GGA-PBEsol run on orthorhombic TaTi3Si4 (Pmmm, #47), neutral vacant Si site (Va_Si) (site 1 of 2), 32-atom cell finished: average outward movement of the atoms coordinating the defect site = -0.029 angstrom, maximum host-atom displacement Δr_max = 0.116 angstrom
r²SCAN run on monoclinic KFeSe2 (C2/c, #15), neutral vacant K site (Va_K), 32-atom cell finished: average outward movement of the atoms coordinating the defect site = 0.055 angstrom, maximum host-atom displacement Δr_max = 0.206 angstrom
GGA-PBE run on monoclinic Mg2CdZn2O5 (Cm, #8), neutral vacant O site (Va_O) (next to 1 Mg and 3 Zn), 30-atom cell finished: average outward movement of the atoms coordinating the defect site = -0.082 angstrom, maximum host-atom displacement Δr_max = 0.116 angstrom
rVV10 run on monoclinic CoC2N2S2 (C2/m, #12), neutral vacant Co site (Va_Co), 28-atom cell finished: average outward movement of the atoms coordinating the defect site = 0.222 angstrom, maximum host-atom displacement Δr_max = 0.385 angstrom
r2SCAN+D3(BJ) run on 2H-tungsten disulfide (P6_3/mmc, #194), neutral vacant W site (Va_W), 24-atom cell finished: average outward movement of the atoms coordinating the defect site = 0.016 angstrom, maximum host-atom displacement Δr_max = 0.095 angstrom
GGA-PBE run on Ti4CdAlC2 (P-6m2), neutral C-on-Al antisite, 32-atom cell finished: average outward movement of the atoms coordinating the defect site = -0.035 angstrom, maximum host-atom displacement Δr_max = 0.141 angstrom
GGA-PBEsol run on Ge7Si (Amm2), neutral Ge vacancy (site 2 of 5), 32-atom cell finished: average outward movement of the atoms coordinating the defect site = -0.394 angstrom, maximum host-atom displacement Δr_max = 0.477 angstrom
GGA-PBEsol run on rhombohedral PbSnSTe (R3m, #160), neutral vacant Sn site (Va_Sn), 28-atom cell finished: average outward movement of the atoms coordinating the defect site = 0.080 angstrom, maximum host-atom displacement Δr_max = 0.222 angstrom
r²SCAN run on tetragonal LaIrSi3 (I4mm, #107), neutral vacant La site (Va_La), 25-atom cell finished: average outward movement of the atoms coordinating the defect site = -0.068 angstrom, maximum host-atom displacement Δr_max = 0.140 angstrom
PBE+D3(BJ) run on trigonal WVS3Se (P3m1, #156), neutral vacant vanadium site (Va_V), 24-atom cell finished: average outward movement of the atoms coordinating the defect site = 0.087 angstrom, maximum host-atom displacement Δr_max = 0.117 angstrom
PBE+D3(BJ) run on Hf2TiSe6 (P-3m1), neutral Se vacancy (site 1 of 3), 36-atom cell finished: average outward movement of the atoms coordinating the defect site = 0.013 angstrom, maximum host-atom displacement Δr_max = 0.023 angstrom
PBE+D3(BJ) run on NbWS2Se2 (P-6m2), neutral S vacancy, 24-atom cell finished: average outward movement of the atoms coordinating the defect site = -0.024 angstrom, maximum host-atom displacement Δr_max = 0.036 angstrom